the gas-phase dissociation AsF5 → AsF4 + F was studied in PBE0-D3(BJ)//ωB97X-D3(BJ) (remark: not checked against measurements), where its bond dissociation energy D_0 equals 4.08 eV.

the fcc Cu Σ13 (320)[001] symmetric tilt GB with C at the boundary (interstitial, 4.34 solute atoms/nm²) was studied in r2SCAN + Landauer transport (remark: this method missed its lab check on pure metals' clean boundaries; may not be converged), where its change in specific resistance relative to the clean grain boundary equals 0.522 fΩ m², its RA product equals 0.640 fΩ m², its mean electron reflectance equals 42.7 % and its Landauer G/A equals 0.6677 ×10¹⁵ S/m².

Within r2SCAN-D4/SMD//B3LYP-D4, Si(OH)3-OH(aq) hydrolysis via Si–O scission (model with 3 extra explicit waters, reacting associatively in pure water) (remark: this method missed its lab check; the change with temperature is unreliable) is found to have a per-bond log10 TST rate (rate in s⁻¹) in water alone at T = 80 °C of -0.5 and a per-bond log10 TST rate (rate in s⁻¹) in water alone at T = 160 °C of 0.2.

a short-circuited metal-ferroelectric-metal capacitor of P4mm PbZr0.5Ti0.5O3(001) with SrO-terminated SrIrO3(001) as the metal (17 cation planes thick, ending in (Zr,Ti)O2, ordered alloy, cubic perovskite SrIrO3 strained to fit the film, abrupt single-domain model, planes counted from the interface that the polarization points away from) was studied in r2SCAN+rVV10 (remark: not checked against measurements), where its g(EF) for cation layer 7 equals 2.2e-07 per eV per cation, its g(EF) for cation layer 8 equals 7.4e-08 per eV per cation, its g(EF) for cation layer 9 equals 7.9e-08 per eV per cation, its g(EF) for cation layer 10 equals 2e-08 per eV per cation, its g(EF) for cation layer 11 equals 7e-07 per eV per cation and its g(EF) for cation layer 12 equals 6.3e-07 per eV per cation.

gaseous ZrF4⁻ (doublet, anion of: zirconium tetrafluoride) was studied in ωB97X-D3(BJ), where its distance from central Zr to ligand F equals 1.987 angstrom, its minimum bond angle θ(F–Zr–F) equals 95 degrees and its maximum F-Zr-F angle equals 145 degrees.

An oxygen vacancy adjacent to a hydrogen interstitial defect in wurtzite BeO [P6_3mc] (lowest-energy structure taken separately for each charge) was studied in DD-r2SCAN (remark: not checked against measurements), where its algebraically smallest eigenvalue of Pij, the elastic dipole tensor, in the -1 charge state with EF at the valence-band edge (positive if the crystal expands) equals 2.7 eV, its middle eigenvalue of the elastic dipole tensor, charge state -1, EF at the valence band maximum (positive for lattice expansion) equals 5.1 eV and its largest principal value of the elastic dipole tensor in charge state -1 with the Fermi level at the VBM (positive for lattice expansion) equals 8.2 eV.

the gas-phase dissociative electron attachment e⁻ + PH2Et → PH2 + C2H5⁻ was studied in ωB97M-V//ωB97X-D3(BJ) (remark: not checked against measurements), where its thermochemical threshold at 0 K equals 3.21 eV.

The reaction HfCp(NMe2)3 → C11H22HfN3* + H* (by C-H scission; HfCp(NMe2)3 = (cyclopentadienyl)tris(dimethylamido)hafnium) at a full inhibitor layer of 1,3-dimethylimidazol-2-ylidene (bound by IMe → C5H7N2* + ½ H2; 3.4 per nm²) on pristine W(110) (1.48 nm² slab cell, gas phase at 10 Pa) was studied in transition-state theory on r2SCAN+rVV10 (remark: not checked against measurements; a product has no bond to the surface, and might desorb; an unconfirmed saddle; assumes that the H is carried off; with estimated vibrations), where its log10 of the net turnover frequency in s⁻¹ at 150 °C, neglecting competing reactions equals -18.3, its log10 of the net turnover frequency in s⁻¹ at 250 °C, neglecting competing reactions equals -16.2 and its log10 of the net turnover frequency in s⁻¹ at 350 °C, neglecting competing reactions equals -14.7.